Computed values

Within r²SCAN+rVV10, ReCoBa₂O₆ (space group Fm3̄m) (remark: not the ground state) is found to have a calculated energy separation between the highest filled and lowest empty states of 0.000 eV.

Within BEEF-vdW, a neutral N interstitial in Zr4InTe8 (space group R-3m) (26-atom cell) is found to have a DOS within ~0.4 eV of EF of 0.358 states/eV per atom.

An atomically thin sheet of Mo₃TaSe₈ (space group Pm) (1-layer) was studied in rVV10, where its ΔEf equals -0.5 eV per atom.

Within hybrid DFT (HSE06), a (100)-oriented surface of IrSi (iridium monosilicide) (space group P2₁/c) (film thickness 8.4 Å) is found to have a DOS within ~0.2 eV of EF of 0.291 states/eV per atom.

Within DFT (LDA), a neutral S vacancy (4-fold site) in MnBiS2Br (space group C2/m) (30-atom cell) (remark: not the ground state) is found to have a net μ_spin per cell of 30 Bohr magnetons and a highest spin moment of any atom of 4.271 Bohr magnetons.

Within DFT (r2SCAN), Zn substituting for B in Ba2SrB2O6 (space group R-3m) (1 in 8) is found to have a net μ_spin per cell of 1 Bohr magnetons and a highest spin moment of any atom of 0.195 Bohr magnetons.

a (110)-oriented La₂NSeF surface (space group C2/m) (film thickness 3.8 Å) was studied in DFT (r2SCAN) (remark: doubtful: the cells may differ in a second way, such as a distortion that only some of them made, so their differences needn't come from the stated change), where its E_surf equals 0.9 J/m^2.

a (100)-oriented RhSrGe₃ surface (space group I4mm) (film thickness 4.4 Å) was studied in DFT-PBEsol, where its DOS within ~0.2 eV of EF equals 0.700 states/eV per atom.